r2SCAN+rVV10 predicts that Ba2CuS3 (Immm) has a volume of 26.5 Å³/atom. HSE06 gives Sr3Ga2O5Cl2 (I4/mmm) a net magnetic moment of 0.00 μB/atom. G0W0 with spin-orbit coupling gives CdSiTe3 (P42/mnm) a calculated band gap of 2.12 eV. r2SCAN+rVV10 predicts that Ga2TeSe (P-6m2) has a bulk modulus of 29 GPa. HSE06 gives Ca2CdZnAs2S (R3m) a calculated band gap of 1.59 eV. HSE06 predicts that Mg2HfSn3I14 (P1) has a volume of 45.5 Å³/atom. r2SCAN+rVV10 predicts that Pb2Bi2O4Se (I4/mmm) has a calculated band gap of 1.09 eV. r2SCAN+rVV10 gives Mg2SnSiP4 (Pc) a density of 2.91 g/cm³, an energy above competing phases of 4 meV/atom and a cohesive energy of 3.72 eV/atom.